First-principles data

We ran PBEsol on a neutral Sb self-interstitial (Sb_i) in ordered Ga0.2Al0.8Sb (space group #44) (30 atoms per supercell, pure elements as reference) and found that its defect formation energy is 2.75 eV.
When the (010) surface of Ge2N2O (space group Cmc21) (5.8 Å film) is calculated with HSE06@PBE, the calculated band gap is 2.60 eV.
We ran PBEsol on neutral Se on the Te site (SeTe) in a sheet of ordered AlTe0.5Se0.5 (supercell of 36 atoms) (remark: doubtful) and found that its electron affinity is 3.75 eV.
We ran PBE on ZrSi7C8 (space group P3m1) and found that its density is 3.568 g/cm³, its mean distance to the nearest neighbour is 1.904 Å, its lattice constant a is 6.340 Å, its lattice constant c is 5.132 Å, its mean distance from Si to its 4 nearest neighbours is 1.911 Å and its mean distance from Zr to its 4 nearest neighbours is 2.139 Å.
We ran PBE on the FePdSi2(100) surface (space group #4) (slab thickness = 13.9 Å) (remark: doubtful) and found that its work function is 4.47 eV.
When a F substitutional on O (FO) (next to 4 Mg and 2 Zn) in ordered Mg0.5Zn0.5O (space group #123) (1 out of 16) is calculated with LDA (remark: doubtful: it includes the strain energy of another functional's geometry), the substitution energy is 1.33 eV.
We ran r2SCAN on the tetragonal LaC2(001) surface (slab thickness = 6.5 Å) and found that its density of states within about 0.2 eV of the Fermi level is 0.309 states/eV per atom.
When the NiPd(11-20) surface (space group #166) (slab thickness = 3.9 Å) is calculated with PBE, the surface energy is 1.90 J/m2.
We ran PBEsol on Ge9Si11P (space group #8) (middle pair) and found that its lattice constant a is 6.774 Å, its lattice constant b is 11.74 Å, its lattice constant c is 22.21 Å and its shortest distance between the two P atoms is 3.739 Å.
When TaW2Ge2Si4 (space group #8) is calculated with MACE-MPA-0 (machine-learned potential), the energy of formation is -0.25 eV/atom.
We ran SCAN on a B substitutional on Ga (BGa) in cubic GaAs (1 out of 16) and found that its calculated widest gap near the Fermi level is 0.763 eV and its calculated gap between filled and empty levels is 0.763 eV. In experiments on undoped GaAs (F-43m), the band gap is 1.42 eV (300 K, bulk).
We ran PET-OMAD-S+D3(BJ) (machine-learned potential) on ordered SnSe0.25S1.75 (space group #156) and found that its bulk modulus is 44 GPa.
We ran PBE0 on In4TeSeS2 (space group P3m1) and found that its calculated band gap is 1.47 eV.
When a 2D slab of 4H(b)-TaSe2 (2-layer-thick film) is calculated with LDA, the density of states within about 0.2 eV of the Fermi level is 0.673 states/eV per atom.
We ran PW91 on the L10 NiCu(110) surface (slab thickness = 14.0 Å) and found that its work function is 4.92 eV.
When the SrCaPt2Cd(010) surface (space group #44) (slab thickness = 5.8 Å) is calculated with PBEsol, the surface energy is 0.99 J/m2.
When the Ga2AlN3(010) surface (space group #44) (slab thickness = 14.3 Å) is calculated with PBE, the ionization energy is 5.84 eV.
We ran rev-vdW-DF2 on neutral Se on the W site (SeW) in NbW2MoSe8 (space group #187) (supercell of 36 atoms) and found that its density of states within about 0.4 eV of the Fermi level is 0.321 states/eV per atom.
We ran GFN1-xTB (tight binding) on a neutral vacancy on the S sublattice (VS) (site 1 of 3) in a sheet of ordered WSe0.25S1.75 (supercell of 36 atoms) and found that its calculated widest gap near the Fermi level is 1.400 eV and its calculated gap between filled and empty levels is 1.400 eV.
We ran PET-MAD-S 1.6+D3(BJ) (machine-learned potential) on a neutral vacancy on the Se sublattice (VSe) (site 4 of 6) in WMo3S2Se6 (space group #156) (36 atoms per supercell, pure elements as reference) and found that its defect formation energy is 2.84 eV.
We ran PBEsol on neutral Co on the Si site (CoSi) (site 1 of 2) in CoPtSi2 (space group #31) (supercell of 32 atoms) and found that its mean outward shift of the defect site's first shell of neighbours is 0.012 Å and its largest shift of a host atom is 0.146 Å.
We ran PBE on N substituting for C in rock-salt TaC (space group Fm-3m) (1 in 16) and found that its density of states within about 0.4 eV of the Fermi level is 0.302 states/eV per atom.
We ran AM05 on Pb substituting for Al (6-fold site) in Al4SnO8 (space group C2/m) (25% Pb) and found that its calculated widest gap near the Fermi level is 2.172 eV and its calculated gap between filled and empty levels is 0.000 eV.
We ran SevenNet-l3i5 (machine-learned potential) on In5GaPAs5 (space group #8) and found that its energy of formation is -0.25 eV/atom.